According to PET-OMAD-S (machine-learned potential), ZnSnAsSb [I212121] has a volume of 27.9 Å³/atom.
At the HSE12s+SOC level, monoclinic BiAg2In [Pm] (at a pressure of 8 GPa) shows a volume of 21.1 Å³/atom.
At the DFT-HSE06 level, tetragonal AuPt5 [P4/mmm] (biaxial ε∥ = +2.4%, (001) plane) shows a volume of 15.5 Å³/atom.
According to DFT-PBEsol, monoclinic CuAuCs4As2 [C2/m] ([100] axis strained uniaxially by +0.75%) has a volume of 34.0 Å³/atom.